Calculated properties

r2SCAN meta-GGA predicts that Cu2SbSe4 (P-42m) has a spectral position of the reflectivity minimum of 550 nm and a dip reflectance of 22 %.